Relaxed structures from a DFT study of P substituting for Ni at the coincidence interface of Pnma NiSi(010) with two sheets of graphene

They can include metastable forms and reference structures, such as a clean host or a free molecule. Learned potentials proposed many of the starting structures, and made any amorphous part.

A periodic cell (C84Ni64PSi65), relaxed in r2SCAN+rVV10 with the first 58 atoms held:
214
Lattice="5.0979 5.5565 0 -10.1958 11.1131 0 0.3987 -1.5391 21.9629" pbc="T T T"
C 0.135 -0.316 16.065
C -0.919 0.656 16.063
C 1.834 1.535 16.065
C -0.594 2.065 16.065
C 0.781 2.507 16.068
C -3.021 2.595 16.069
C -1.647 3.036 16.068
C 3.533 3.387 16.069
C 1.106 3.917 16.067
C -1.322 4.446 16.077
C 2.48 4.359 16.07
C 0.053 4.889 16.073
C -3.749 4.976 16.093
C -2.375 5.417 16.093
C 2.805 5.77 16.07
C -4.802 5.947 16.101
C 0.378 6.3 16.075
C 1.752 6.742 16.068
C -2.049 6.828 16.102
C -0.675 7.27 16.094
C -4.477 7.357 16.11
C -3.103 7.799 16.105
C -6.905 7.886 16.104
C -5.531 8.328 16.111
C -0.35 8.68 16.095
C -7.959 8.858 16.09
C 1.024 9.122 16.084
C -2.778 9.209 16.11
C -5.206 9.739 16.106
C -1.403 9.651 16.106
C -3.831 10.181 16.111
C -7.634 10.268 16.077
C -6.26 10.71 16.086
C -1.078 11.061 16.106
C -8.687 11.239 16.065
C -3.506 11.59 16.111
C -2.132 12.033 16.112
C -5.935 12.12 16.08
C -4.56 12.562 16.097
C -6.988 13.09 16.068
C -4.235 13.972 16.084
C -5.289 14.943 16.072
Si -0.189 -0.457 19.531
Si -2.741 3.088 19.543
Si 2.358 3.109 19.535
Si -5.304 5.098 19.546
Si -0.199 5.089 19.543
Si -2.754 8.647 19.548
Si -7.851 8.66 19.534
Si -5.306 10.656 19.54
Ni 0.627 1.664 19.604
Ni -1.927 6.532 19.612
Ni 3.173 6.527 19.611
Ni -4.482 7.213 19.619
Ni 0.625 7.204 19.621
Ni -7.029 12.102 19.615
Ni -1.935 12.096 19.614
Ni -4.481 12.772 19.607
Si -0.616 1.009 0.845
Si -3.161 4.691 0.833
Si 1.925 4.706 0.836
Si -5.726 6.568 0.829
Si -0.617 6.556 0.837
Si -8.275 10.268 0.842
Si -3.167 10.256 0.83
Si -5.724 12.134 0.829
Ni -2.303 2.505 0.866
Ni 0.246 3.202 0.869
Ni -7.405 8.073 0.87
Ni -2.298 8.064 0.862
Ni 0.251 8.749 0.86
Ni -4.851 8.757 0.86
Ni -7.406 13.63 0.873
Ni -4.854 14.32 0.883
Si 1.186 1.933 2.522
Si -1.349 3.78 2.516
Ni -4.759 5.287 2.489
Ni 0.333 5.287 2.517
Ni -2.211 5.962 2.505
Ni 2.879 5.977 2.509
Si -3.899 7.465 2.488
Si 1.194 7.473 2.509
Si -1.347 9.348 2.497
Si -6.451 9.361 2.501
Ni -9.866 10.861 2.528
Ni -4.763 10.854 2.482
Ni -7.316 11.543 2.505
Ni -2.213 11.532 2.506
Si -3.9 13.033 2.512
Si -6.461 14.914 2.515
Si -5.709 6.564 4.147
Ni -2.304 8.057 4.127
Ni -4.843 8.756 4.131
Si -3.184 10.255 4.149
Ni -4.857 14.319 4.145
Si -0.645 1.03 4.17
Ni -2.316 2.513 4.176
Ni 0.235 3.199 4.191
Si -3.166 4.692 4.167
Si 1.925 4.708 4.181
Si -0.617 6.553 4.172
Ni -7.39 8.092 4.156
Ni 0.242 8.744 4.16
Si -8.261 10.285 4.174
Si -5.704 12.111 4.167
Ni -7.408 13.63 4.158
Si 3.704 3.757 5.839
Ni -4.766 5.271 5.795
Ni 0.33 5.27 5.829
Ni -2.206 5.953 5.814
Si -3.869 7.463 5.794
Si 1.208 7.487 5.84
Si -1.376 9.335 5.802
Si -6.405 9.395 5.792
Ni -9.918 10.869 5.765
Ni -2.225 11.533 5.758
Ni -7.273 11.591 5.812
Si -3.93 13.029 5.799
Si 1.203 1.936 5.876
Si -1.366 3.75 5.891
Ni 2.854 5.958 5.876
Ni -4.736 10.881 5.906
Si -5.779 6.623 7.333
Ni -7.462 8.127 7.28
Si -8.311 10.291 7.315
Ni -4.885 14.361 7.325
Ni -4.797 8.752 7.403
Ni 0.219 8.786 7.425
Si 1.897 4.644 7.537
Si -3.203 4.747 7.541
Si -0.621 6.579 7.46
Ni -2.299 8.09 7.503
Si -3.113 10.26 7.496
Si -0.659 0.936 7.554
Ni -2.351 2.54 7.587
Ni 2.839 2.475 7.595
Ni 0.223 3.128 7.559
Si -5.595 12.106 7.677
Ni 0.332 5.299 9.013
Ni -4.868 5.383 8.978
Ni 2.818 5.999 9.045
Ni -7.319 11.378 8.992
Si 1.159 1.723 9.091
Si -1.404 3.91 9.133
Ni -2.155 6.064 9.059
Si -3.884 7.45 9.139
Ni -9.765 10.67 9.111
Si 3.62 3.938 9.22
Si 1.027 7.447 9.213
Si -5.596 9.897 9.243
Ni -6.097 7.665 9.345
Si -1.051 8.825 9.377
Si -8.041 9.01 9.404
Si -2.011 11.132 9.438
Ni -5.019 13.454 9.517
P -4.201 11.511 9.983
C 0.138 -0.322 12.742
C 0.462 1.087 12.722
C 1.837 1.53 12.742
C -1.966 1.617 12.698
C -0.59 2.059 12.7
C 2.161 2.94 12.724
C 3.536 3.383 12.747
C -0.266 3.469 12.7
C 1.108 3.912 12.702
C -2.694 3.999 12.721
C -1.319 4.441 12.712
C 3.861 4.792 12.727
C 1.432 5.322 12.7
C 2.808 5.764 12.701
C -0.995 5.851 12.724
C 0.38 6.293 12.715
C 0.704 7.703 12.731
C 2.079 8.145 12.713
C -3.747 4.971 12.752
C -3.423 6.38 12.769
C -2.047 6.822 12.753
C -5.848 6.91 12.834
C -4.475 7.352 12.813
C -6.901 7.881 12.848
C -1.723 8.233 12.782
C -0.348 8.675 12.768
C -4.15 8.762 12.835
C -2.775 9.204 12.827
C -6.578 9.291 12.842
C -9.005 9.82 12.787
C -0.023 10.084 12.78
C -7.631 10.262 12.81
C -1.075 11.056 12.825
C -7.306 11.672 12.791
C -5.933 12.114 12.833
C -5.607 13.524 12.796
C -4.231 13.966 12.818
C -5.204 9.733 12.862
C -2.45 10.614 12.856
C -4.881 11.143 12.877
C -3.503 11.586 12.884
C -3.178 12.996 12.861
Si 1.609 0.399 21.143
Si -0.93 2.233 21.141
Si -3.484 5.942 21.139
Si 1.617 5.936 21.14
Si -6.043 7.802 21.144
Si -0.936 7.8 21.14
Ni -4.378 9.327 21.149
Ni -1.828 9.984 21.147
Si -3.49 11.515 21.146
Si -6.03 13.356 21.149
Ni -4.371 3.762 21.154
Ni 0.729 3.759 21.151
Ni -1.82 4.419 21.152
Ni 3.286 4.425 21.154
Ni -9.469 9.327 21.156
Ni -6.925 9.987 21.151

A periodic cell (C84Ni64PSi65), relaxed in r2SCAN+rVV10 with the first 58 atoms held:
214
Lattice="5.0979 5.5565 0 -10.1958 11.1131 0 0.3987 -1.5391 21.9629" pbc="T T T"
C 0.135 -0.316 16.065
C -0.919 0.656 16.063
C 1.834 1.535 16.065
C -0.594 2.065 16.065
C 0.781 2.507 16.068
C -3.021 2.595 16.069
C -1.647 3.036 16.068
C 3.533 3.387 16.069
C 1.106 3.917 16.067
C -1.322 4.446 16.077
C 2.48 4.359 16.07
C 0.053 4.889 16.073
C -3.749 4.976 16.093
C -2.375 5.417 16.093
C 2.805 5.77 16.07
C -4.802 5.947 16.101
C 0.378 6.3 16.075
C 1.752 6.742 16.068
C -2.049 6.828 16.102
C -0.675 7.27 16.094
C -4.477 7.357 16.11
C -3.103 7.799 16.105
C -6.905 7.886 16.104
C -5.531 8.328 16.111
C -0.35 8.68 16.095
C -7.959 8.858 16.09
C 1.024 9.122 16.084
C -2.778 9.209 16.11
C -5.206 9.739 16.106
C -1.403 9.651 16.106
C -3.831 10.181 16.111
C -7.634 10.268 16.077
C -6.26 10.71 16.086
C -1.078 11.061 16.106
C -8.687 11.239 16.065
C -3.506 11.59 16.111
C -2.132 12.033 16.112
C -5.935 12.12 16.08
C -4.56 12.562 16.097
C -6.988 13.09 16.068
C -4.235 13.972 16.084
C -5.289 14.943 16.072
Si -0.189 -0.457 19.531
Si -2.741 3.088 19.543
Si 2.358 3.109 19.535
Si -5.304 5.098 19.546
Si -0.199 5.089 19.543
Si -2.754 8.647 19.548
Si -7.851 8.66 19.534
Si -5.306 10.656 19.54
Ni 0.627 1.664 19.604
Ni -1.927 6.532 19.612
Ni 3.173 6.527 19.611
Ni -4.482 7.213 19.619
Ni 0.625 7.204 19.621
Ni -7.029 12.102 19.615
Ni -1.935 12.096 19.614
Ni -4.481 12.772 19.607
Si -0.608 1.016 0.845
Si -3.175 4.693 0.838
Si 1.931 4.71 0.848
Si -5.726 6.557 0.841
Si -0.613 6.553 0.846
Si -3.175 10.248 0.834
Si -8.269 10.27 0.841
Si -5.723 12.134 0.83
Ni -2.299 2.51 0.878
Ni 0.253 3.207 0.883
Ni -7.405 8.072 0.877
Ni -2.305 8.057 0.86
Ni 0.247 8.746 0.872
Ni -4.858 8.75 0.861
Ni -7.4 13.634 0.871
Ni -4.849 14.322 0.868
Si 1.207 1.934 2.527
Si -1.343 3.794 2.519
Ni -4.774 5.28 2.518
Ni 0.343 5.292 2.538
Ni -2.221 5.966 2.498
Ni 2.898 5.98 2.514
Si -3.915 7.461 2.497
Si 1.196 7.473 2.523
Si -1.359 9.328 2.511
Si -6.455 9.36 2.512
Ni -9.853 10.866 2.518
Ni -4.772 10.857 2.495
Ni -7.308 11.543 2.512
Ni -2.228 11.523 2.511
Si -3.908 13.044 2.512
Si -6.441 14.917 2.514
Si -3.201 10.216 4.13
Si -0.607 1.012 4.196
Ni -2.29 2.51 4.156
Ni 0.266 3.206 4.182
Si -3.173 4.691 4.168
Si 1.979 4.712 4.194
Si -5.736 6.562 4.161
Si -0.644 6.556 4.176
Ni -2.336 8.044 4.153
Ni -7.411 8.091 4.153
Ni -4.868 8.732 4.161
Ni 0.231 8.737 4.175
Si -8.266 10.296 4.196
Si -5.706 12.137 4.168
Ni -7.379 13.647 4.178
Ni -4.85 14.335 4.167
Ni -2.292 11.502 5.732
Si -1.369 3.796 5.844
Ni -4.811 5.243 5.785
Ni 0.363 5.275 5.774
Ni -2.25 5.955 5.84
Si 1.255 7.482 5.81
Si -6.405 9.376 5.809
Ni -4.763 10.869 5.837
Si -3.923 13.072 5.847
Si 1.263 1.983 5.863
Si 3.77 3.788 5.901
Ni 2.9 5.974 5.899
Si -3.92 7.466 5.879
Si -1.414 9.286 5.857
Ni -9.848 10.889 5.856
Ni -7.279 11.586 5.853
Si -5.902 6.507 7.317
Si -0.636 6.556 7.35
Ni 0.27 3.267 7.442
Ni -7.41 8.147 7.36
Ni 0.241 8.705 7.39
Si -0.566 1.104 7.49
Ni -2.311 2.615 7.544
Si -3.174 10.188 7.457
Si -8.21 10.277 7.494
Si -5.682 12.175 7.523
Ni -4.818 14.348 7.51
Ni 2.816 2.614 7.633
Si -3.246 4.762 7.563
Ni -2.33 7.989 7.593
Ni -4.846 8.65 7.624
Si 1.837 4.862 7.706
Ni -5.076 5.175 8.87
Ni 0.453 -0.224 9.003
Ni -0.158 5.257 9.046
Si 3.736 4.094 9.147
Ni 3.058 6.253 9.139
Si -3.935 7.034 9.123
Si 1.095 7.289 9.092
Ni -4.602 10.936 9.071
Ni -7.257 11.53 9.084
Si 1.201 1.88 9.231
Si -6.416 9.485 9.192
Si -3.45 12.999 9.263
Si -0.916 3.015 9.445
Ni -6.253 7.281 9.439
Si -0.9 8.768 9.46
Si -2.236 10.798 9.63
Ni -5.599 13.239 9.597
P -1.782 6.738 9.706
C 0.144 -0.302 12.701
C 0.468 1.107 12.716
C 1.843 1.549 12.705
C -1.96 1.637 12.739
C -0.584 2.078 12.738
C 2.166 2.96 12.706
C 3.541 3.404 12.694
C 1.114 3.931 12.73
C 3.866 4.812 12.705
C 1.438 5.341 12.735
C 2.813 5.784 12.721
C -6.571 9.31 12.745
C -8.999 9.839 12.704
C -7.624 10.281 12.715
C -4.871 11.162 12.742
C -7.301 11.691 12.701
C -5.925 12.132 12.702
C -5.6 13.544 12.686
C -4.224 13.987 12.713
C -0.26 3.489 12.752
C -2.688 4.018 12.774
C -1.313 4.46 12.777
C -3.74 4.99 12.793
C -0.988 5.869 12.797
C 0.386 6.312 12.769
C -3.416 6.399 12.816
C -2.042 6.841 12.825
C -5.843 6.929 12.793
C -4.468 7.371 12.802
C 0.711 7.722 12.775
C -6.895 7.901 12.767
C 2.086 8.165 12.759
C -1.718 8.252 12.825
C -0.342 8.694 12.801
C -4.144 8.781 12.792
C -2.77 9.222 12.813
C -5.196 9.752 12.758
C -0.017 10.105 12.8
C -2.445 10.634 12.8
C -1.069 11.076 12.808
C -3.498 11.606 12.773
C -3.172 13.015 12.754
Si 1.611 0.404 21.148
Si -0.927 2.232 21.147
Si -3.487 5.938 21.138
Si 1.617 5.942 21.148
Si -6.043 7.802 21.146
Si -0.936 7.794 21.145
Ni -9.468 9.331 21.149
Si -3.487 11.509 21.143
Si -6.031 13.361 21.145
Ni -4.373 3.76 21.152
Ni 0.731 3.762 21.152
Ni -1.821 4.417 21.158
Ni 3.284 4.428 21.163
Ni -4.379 9.325 21.151
Ni -6.924 9.987 21.151
Ni -1.827 9.979 21.157

A periodic cell (C84Ni64PSi65), relaxed in r2SCAN+rVV10 with the first 58 atoms held:
214
Lattice="5.0979 5.5565 0 -10.1958 11.1131 0 0.3987 -1.5391 21.9629" pbc="T T T"
C 0.135 -0.316 16.065
C -0.919 0.656 16.063
C 1.834 1.535 16.065
C -0.594 2.065 16.065
C 0.781 2.507 16.068
C -3.021 2.595 16.069
C -1.647 3.036 16.068
C 3.533 3.387 16.069
C 1.106 3.917 16.067
C -1.322 4.446 16.077
C 2.48 4.359 16.07
C 0.053 4.889 16.073
C -3.749 4.976 16.093
C -2.375 5.417 16.093
C 2.805 5.77 16.07
C -4.802 5.947 16.101
C 0.378 6.3 16.075
C 1.752 6.742 16.068
C -2.049 6.828 16.102
C -0.675 7.27 16.094
C -4.477 7.357 16.11
C -3.103 7.799 16.105
C -6.905 7.886 16.104
C -5.531 8.328 16.111
C -0.35 8.68 16.095
C -7.959 8.858 16.09
C 1.024 9.122 16.084
C -2.778 9.209 16.11
C -5.206 9.739 16.106
C -1.403 9.651 16.106
C -3.831 10.181 16.111
C -7.634 10.268 16.077
C -6.26 10.71 16.086
C -1.078 11.061 16.106
C -8.687 11.239 16.065
C -3.506 11.59 16.111
C -2.132 12.033 16.112
C -5.935 12.12 16.08
C -4.56 12.562 16.097
C -6.988 13.09 16.068
C -4.235 13.972 16.084
C -5.289 14.943 16.072
Si -0.189 -0.457 19.531
Si -2.741 3.088 19.543
Si 2.358 3.109 19.535
Si -5.304 5.098 19.546
Si -0.199 5.089 19.543
Si -2.754 8.647 19.548
Si -7.851 8.66 19.534
Si -5.306 10.656 19.54
Ni 0.627 1.664 19.604
Ni -1.927 6.532 19.612
Ni 3.173 6.527 19.611
Ni -4.482 7.213 19.619
Ni 0.625 7.204 19.621
Ni -7.029 12.102 19.615
Ni -1.935 12.096 19.614
Ni -4.481 12.772 19.607
Si -0.612 1.014 0.845
Si -3.164 4.696 0.842
Si -5.724 6.563 0.832
Si -0.615 6.554 0.847
Si -3.176 10.248 0.827
Si -8.277 10.272 0.84
Si -5.729 12.134 0.832
Ni -2.297 2.511 0.874
Ni 0.25 3.208 0.877
Si 1.929 4.717 0.851
Ni -7.408 8.072 0.867
Ni -2.301 8.058 0.865
Ni 0.253 8.747 0.875
Ni -4.858 8.753 0.864
Ni -7.407 13.637 0.878
Ni -4.854 14.323 0.867
Si 1.19 1.94 2.533
Si -1.341 3.789 2.525
Ni -4.766 5.284 2.502
Ni 0.338 5.296 2.537
Ni -2.212 5.966 2.516
Ni 2.893 5.982 2.526
Si -3.91 7.459 2.496
Si 1.206 7.477 2.524
Si -1.357 9.339 2.504
Si -6.465 9.365 2.497
Ni -9.859 10.866 2.523
Ni -4.776 10.856 2.498
Ni -7.319 11.546 2.512
Ni -2.227 11.523 2.49
Si -3.914 13.035 2.502
Si -6.449 14.919 2.515
Si -5.734 6.557 4.147
Ni -2.326 8.05 4.147
Ni -7.413 8.078 4.127
Ni -4.874 8.743 4.139
Si -3.188 10.229 4.131
Si -0.61 1.017 4.195
Ni -2.29 2.523 4.18
Ni 0.255 3.209 4.21
Si -3.166 4.698 4.18
Si 1.943 4.722 4.201
Si -0.625 6.569 4.189
Ni 0.242 8.755 4.156
Si -8.262 10.281 4.19
Si -5.729 12.133 4.166
Ni -7.397 13.646 4.174
Ni -4.854 14.324 4.154
Ni -4.787 5.279 5.808
Ni 0.344 5.314 5.834
Ni -2.249 5.965 5.846
Si -3.958 7.472 5.829
Si 1.238 7.537 5.848
Si -1.389 9.325 5.81
Si -6.452 9.365 5.802
Ni -4.774 10.848 5.794
Ni -9.856 10.851 5.833
Ni -2.254 11.511 5.751
Si -3.893 13.056 5.818
Si 1.238 1.955 5.873
Si -1.349 3.784 5.89
Si 3.772 3.767 5.867
Ni 2.889 5.997 5.861
Ni -7.304 11.552 5.876
Si -5.902 6.495 7.405
Si -0.625 6.67 7.396
Ni -2.398 8.061 7.442
Ni -7.429 8.165 7.413
Ni 0.221 8.817 7.437
Si -3.199 10.216 7.433
Si -0.618 0.948 7.52
Ni 0.263 3.18 7.522
Si 1.964 4.669 7.519
Ni -4.903 8.698 7.538
Si -5.621 12.135 7.487
Ni -4.812 14.323 7.478
Ni 2.849 2.549 7.595
Ni -2.309 2.598 7.588
Si -3.215 4.797 7.622
Si -8.357 10.348 7.606
Ni 0.394 5.39 8.889
Si 1.198 1.611 9.019
Si 3.924 4.135 9.041
Ni -5.051 5.211 9.01
Si -1.322 4.067 9.117
Ni 2.856 6.093 9.066
Ni -2.093 6.215 9.106
Si -4.034 7.272 9.137
Ni -4.597 10.919 9.104
Ni -7.18 11.518 9.054
Si 1.016 7.486 9.209
Si -6.421 9.475 9.2
Si -3.479 12.975 9.302
Si -1.153 8.556 9.4
Ni -6.307 7.29 9.516
Si -2.225 10.771 9.594
Ni -5.612 13.238 9.568
P -0.926 2.011 9.929
C 0.174 -0.327 12.745
C 1.873 1.525 12.745
C 2.197 2.936 12.742
C 3.57 3.379 12.727
C 3.895 4.789 12.749
C -6.541 9.286 12.75
C -8.969 9.815 12.73
C -7.594 10.257 12.735
C -4.842 11.138 12.746
C -7.27 11.666 12.728
C -5.895 12.108 12.722
C -5.571 13.52 12.711
C -4.195 13.963 12.731
C 0.5 1.082 12.772
C -1.932 1.611 12.808
C -0.554 2.055 12.804
C -0.229 3.466 12.792
C 1.144 3.908 12.762
C -2.657 3.994 12.779
C -1.282 4.437 12.783
C -3.71 4.966 12.771
C 1.469 5.318 12.767
C -0.958 5.846 12.773
C 2.843 5.76 12.779
C 0.416 6.289 12.775
C -3.385 6.375 12.774
C -2.011 6.817 12.775
C -5.812 6.904 12.775
C -4.438 7.346 12.775
C 0.74 7.698 12.781
C -6.865 7.876 12.762
C 2.115 8.14 12.792
C -1.687 8.227 12.781
C -0.312 8.67 12.781
C -4.113 8.756 12.77
C -2.74 9.198 12.783
C -5.166 9.728 12.755
C 0.013 10.08 12.777
C -2.415 10.609 12.78
C -1.039 11.051 12.784
C -3.469 11.582 12.768
C -3.143 12.99 12.757
Si 1.61 0.404 21.146
Si -0.928 2.234 21.144
Si -3.484 5.941 21.14
Si 1.617 5.942 21.149
Si -6.043 7.803 21.144
Si -0.933 7.793 21.145
Si -3.491 11.508 21.142
Si -6.034 13.361 21.147
Ni -4.371 3.76 21.152
Ni 0.731 3.762 21.154
Ni -1.819 4.418 21.158
Ni 3.284 4.428 21.158
Ni -9.47 9.331 21.15
Ni -4.38 9.326 21.151
Ni -6.927 9.988 21.152
Ni -1.828 9.981 21.151

A periodic cell (C84Ni64PSi65), relaxed in r2SCAN+rVV10 with the first 58 atoms held:
214
Lattice="5.0979 5.5565 0 -10.1958 11.1131 0 0.3987 -1.5391 21.9629" pbc="T T T"
C 0.135 -0.316 16.065
C -0.919 0.656 16.063
C 1.834 1.535 16.065
C -0.594 2.065 16.065
C 0.781 2.507 16.068
C -3.021 2.595 16.069
C -1.647 3.036 16.068
C 3.533 3.387 16.069
C 1.106 3.917 16.067
C -1.322 4.446 16.077
C 2.48 4.359 16.07
C 0.053 4.889 16.073
C -3.749 4.976 16.093
C -2.375 5.417 16.093
C 2.805 5.77 16.07
C -4.802 5.947 16.101
C 0.378 6.3 16.075
C 1.752 6.742 16.068
C -2.049 6.828 16.102
C -0.675 7.27 16.094
C -4.477 7.357 16.11
C -3.103 7.799 16.105
C -6.905 7.886 16.104
C -5.531 8.328 16.111
C -0.35 8.68 16.095
C -7.959 8.858 16.09
C 1.024 9.122 16.084
C -2.778 9.209 16.11
C -5.206 9.739 16.106
C -1.403 9.651 16.106
C -3.831 10.181 16.111
C -7.634 10.268 16.077
C -6.26 10.71 16.086
C -1.078 11.061 16.106
C -8.687 11.239 16.065
C -3.506 11.59 16.111
C -2.132 12.033 16.112
C -5.935 12.12 16.08
C -4.56 12.562 16.097
C -6.988 13.09 16.068
C -4.235 13.972 16.084
C -5.289 14.943 16.072
Si -0.189 -0.457 19.531
Si -2.741 3.088 19.543
Si 2.358 3.109 19.535
Si -5.304 5.098 19.546
Si -0.199 5.089 19.543
Si -2.754 8.647 19.548
Si -7.851 8.66 19.534
Si -5.306 10.656 19.54
Ni 0.627 1.664 19.604
Ni -1.927 6.532 19.612
Ni 3.173 6.527 19.611
Ni -4.482 7.213 19.619
Ni 0.625 7.204 19.621
Ni -7.029 12.102 19.615
Ni -1.935 12.096 19.614
Ni -4.481 12.772 19.607
Si -0.607 1.02 0.838
Si -3.161 4.688 0.828
Si 1.936 4.715 0.838
Si -5.728 6.566 0.819
Si -0.615 6.558 0.836
Si -8.267 10.279 0.843
Si -3.177 10.256 0.826
Si -5.728 12.138 0.828
Ni -2.294 2.509 0.864
Ni 0.256 3.209 0.873
Ni -7.405 8.076 0.86
Ni -2.302 8.06 0.856
Ni 0.253 8.748 0.851
Ni -4.858 8.755 0.855
Ni -7.4 13.641 0.87
Ni -4.848 14.327 0.867
Si 1.21 1.948 2.528
Si -1.347 3.789 2.514
Ni -4.762 5.281 2.478
Ni 0.341 5.291 2.511
Ni -2.219 5.959 2.497
Ni 2.9 5.988 2.509
Si -3.92 7.451 2.476
Si 1.209 7.475 2.502
Si -1.346 9.348 2.478
Si -6.464 9.368 2.496
Ni -9.851 10.877 2.512
Ni -4.774 10.86 2.484
Ni -2.218 11.532 2.489
Ni -7.306 11.557 2.521
Si -3.904 13.034 2.494
Si -6.445 14.926 2.51
Si -5.722 6.546 4.145
Ni -2.314 8.041 4.085
Ni -7.409 8.088 4.139
Ni -4.877 8.74 4.115
Ni 0.247 8.746 4.139
Si -3.198 10.215 4.093
Ni -4.834 14.334 4.129
Si -0.602 1.03 4.184
Ni -2.292 2.52 4.168
Ni 0.255 3.215 4.183
Si -3.195 4.702 4.18
Si 1.951 4.731 4.183
Si -0.628 6.555 4.15
Si -8.26 10.286 4.174
Si -5.692 12.15 4.172
Ni -7.38 13.667 4.182
Si -1.377 9.318 5.748
Ni -2.264 11.509 5.681
Si 3.818 3.84 5.813
Ni 0.331 5.284 5.78
Ni -2.234 5.947 5.806
Si -3.902 7.449 5.752
Si 1.224 7.494 5.804
Ni -9.843 10.898 5.848
Ni -4.763 10.86 5.792
Ni -7.286 11.558 5.805
Si 1.214 1.967 5.872
Si -1.352 3.776 5.874
Ni -4.816 5.31 5.869
Ni 2.904 6.025 5.861
Si -6.441 9.295 5.861
Si -3.837 13.107 5.869
Si -6.157 6.865 7.313
Si -8.202 10.043 7.344
Ni 2.842 2.591 7.39
Si -0.612 6.579 7.416
Ni -2.349 8.051 7.369
Ni -4.799 8.72 7.358
Ni 0.215 8.732 7.363
Si -3.098 10.223 7.369
Si -0.593 1.101 7.536
Si 1.883 4.751 7.47
Si -5.689 12.112 7.483
Ni -4.842 14.254 7.546
Ni -2.312 2.637 7.594
Ni 0.286 3.201 7.6
Si -3.275 4.827 7.613
Ni -0.315 10.702 8.589
Ni 0.477 -0.247 8.936
Ni -7.179 11.101 8.944
Ni 0.368 5.381 9.027
Ni 2.845 6.092 8.955
Si -4.223 7.112 8.973
Ni -4.608 10.804 8.955
Si 1.513 1.735 9.069
Si -1.392 4.061 9.094
Si 3.607 4.068 9.121
Ni -2.144 6.253 9.079
Si -3.594 12.839 9.114
Si 1.099 7.514 9.168
Si -6.118 9.204 9.314
Si -1.12 8.473 9.37
Ni -6.472 7.081 9.555
Ni -6.243 13.101 9.58
Si -2.409 10.598 9.696
P -4.603 14.551 10.069
C -2.015 1.573 12.725
C -0.64 2.015 12.737
C -0.316 3.425 12.722
C 1.059 3.867 12.74
C -2.744 3.954 12.714
C -1.369 4.396 12.713
C -3.797 4.925 12.731
C 1.383 5.277 12.726
C 2.759 5.719 12.745
C -1.044 5.806 12.72
C 0.33 6.248 12.719
C -3.473 6.335 12.744
C -2.097 6.777 12.738
C 0.654 7.658 12.725
C 2.03 8.1 12.716
C -0.398 8.629 12.749
C 0.088 -0.364 12.837
C 0.412 1.043 12.786
C 1.787 1.486 12.804
C 2.112 2.896 12.788
C 3.485 3.339 12.835
C 3.811 4.748 12.806
C -5.9 6.864 12.793
C -4.525 7.307 12.773
C -6.954 7.836 12.83
C -1.774 8.186 12.762
C -4.201 8.716 12.792
C -6.628 9.247 12.832
C -2.827 9.157 12.795
C -5.253 9.688 12.816
C -0.073 10.039 12.755
C -2.502 10.568 12.814
C -1.125 11.011 12.793
C -4.929 11.098 12.84
C -3.556 11.541 12.848
C -7.357 11.628 12.831
C -5.982 12.07 12.849
C -9.055 9.778 12.883
C -7.681 10.219 12.85
C -3.23 12.95 12.867
C -5.659 13.479 12.88
C -4.283 13.922 12.901
Si 1.613 0.404 21.144
Si -0.925 2.234 21.141
Ni -4.37 3.76 21.145
Ni 3.289 4.429 21.15
Si -3.485 5.939 21.136
Si 1.62 5.936 21.14
Si -6.043 7.809 21.139
Si -0.937 7.799 21.138
Ni -4.379 9.327 21.149
Ni -6.923 9.99 21.147
Ni -1.829 9.983 21.145
Si -3.491 11.511 21.14
Si -6.03 13.362 21.144
Ni 0.733 3.76 21.15
Ni -1.818 4.419 21.153
Ni -9.466 9.331 21.151
